Ni2Sn (space group P63/mmc) by r²SCAN -> E_f -0.11 eV/atom
Sr2ZnWS6 (space group No. 225) by PET-OMat-S (machine-learned potential) -> E_f -0.92 eV/atom